Computed values

Q: What does HSE06 hybrid DFT give for an Ag5Cu(10-10) slab [P-3m1] (film thickness 12.3 Å)?
A: The vacuum work function is 4.14 eV.

Q: What does DFT (PBEsol) give for BaAg4Sb2 [P42/mnm]?
A: The volume is 23.1 Å^3/atom.

Task: estimate the r2SCAN+D3(BJ) result for substitutional silicon on the nitrogen site (Si_N) (site 1 of 4) in ordered In0.25Al0.75N [P2_1] (1 of 16 replaced).
Answer: net μ_spin per cell 1 Bohr magnetons and highest spin magnetic moment among all atomic sites 0.280 Bohr magnetons

Task: estimate the HSEsol result for a K2CuVS4(100) slab [Fddd] (film thickness 6.7 Å) (remark: doubtful).
Answer: ionization energy 4.19 eV

Q: What does HSE06 hybrid DFT give for a Sc3PdGa2(101) slab [P4/mmm] (film thickness 9.4 Å)?
A: The vacuum work function is 3.59 eV.

Task: estimate the r2SCAN+D3(BJ)-ATM result for a TaV3Ga2C2(11-20) slab [P3m1] (film thickness 7.4 Å).
Answer: vacuum work function 3.77 eV

Q: What does DFT-LDA give for InGa5Se5S [Cm] (remark: doubtful: it includes the strain energy of another functional's geometry)?
A: The enthalpy of formation is -0.56 eV per atom.

Q: What does r2SCAN meta-GGA give for a neutral chromium antisite on the titanium site (Cr_Ti) (site 1 of 2) in Ti3CrN4 [Pmmm] (supercell size: 32 atoms, reference: pure elements)?
A: The E_f is 2.32 eV.

Q: What does r2SCAN meta-GGA give for ordered Ni2Ge0.75Si0.25 [Imm2]?
A: The density of electronic states g(E) within roughly 0.4 eV on either side of the Fermi level is 0.533 states/eV per atom.

Q: What does DFT (PBEsol) give for TiSiO4 [P-42_1m]?
A: The volume is 9.1 Å^3/atom.

Q: What does HSE06+D3(BJ) give for substitutional cadmium on the mercury site (Cd_Hg) in HHgOF [P2_12_12_1] (1 of 8 replaced)?
A: The theoretical widest DOS gap near the Fermi level EF is 2.910 eV and the theoretical highest occupied to lowest unoccupied eigenvalue gap is 2.910 eV.

Q: What does rev-vdW-DF2 give for a neutral silver antisite on the magnesium site (Ag_Mg) in MgAgZn2Se4 [I-42m] (simulation box of 32 atoms)?
A: The density of electronic states g(E) within roughly 0.4 eV on either side of the Fermi level is 0.502 states/eV per atom.

Q: What does DFT (PBEsol) give for LaYAgAl [P4mm]?
A: The volume is 24.6 Å^3/atom.

Q: What does r2SCAN meta-GGA give for a neutral nickel vacancy (V_Ni) (site 2 of 5) in Ni5Cu7 [Pmm2] (simulation box of 48 atoms)?
A: The density of electronic states g(E) within roughly 0.4 eV on either side of the Fermi level is 0.733 states/eV per atom, the spin polarization P close to the Fermi level is -47.90 %, the net μ_spin per cell is 9.046 Bohr magnetons and the highest spin magnetic moment among all atomic sites is 0.654 Bohr magnetons.

Q: What does r2SCAN+D3(BJ) give for AuBi2F12 [P-1]?
A: The mass density is 6.731 g/cm^3, the mean nearest-neighbor separation is 2.043 Å, the lattice constant a is 5.117 Å, the b-axis lattice constant is 5.293 Å, the unit-cell edge length c is 8.322 Å and the average nearest-neighbor distance around Bi (CN = 6) is 2.211 Å.

Task: estimate the DFT (PBEsol) result for a HfZr2Rh3(010) slab [Immm] (film thickness 8.7 Å).
Answer: vacuum work function 4.23 eV